Calculated properties

* low-density non-crystalline InGaZnO4 (mass density 5.53 g/cm³), Ga atom (bonded to 4 O at 1.82 to 1.87 Å), pristine, quenched model 5: r2SCAN with semicore states (remark: such values missed their lab check; a learned potential made the glass) gallium-71 quadrupolar coupling C_Q 19.8 MHz